S4Se3Sn2TeW2 [P3m1] by rVV10 (remark: doubtful: the cell and its end members may not have kept one structure) => energy of mixing from SnWS2Se2 and SnWS2Te2 in the P3m1 structure 28.02 meV/atom